DFT results

Within r2SCAN+rVV10, Mg₂SrRb₃Cl₉ (P-3m1, No. 164) is found to have an energy spacing of the two uppermost valence bands of 0.00 eV.
C14H13NO7 (P21) was studied in r2SCAN+rVV10, where its energy spacing of the two uppermost valence bands equals 0.00 eV.
Within DFT (r2SCAN), Li2ScAlS4 (Imma) is found to have an energy spacing of the two uppermost valence bands of 0.01 eV.
Within DFT (r2SCAN), CsN₂H₅ (Pnma, No. 62) is found to have an energy spacing of the two uppermost valence bands of 0.00 eV.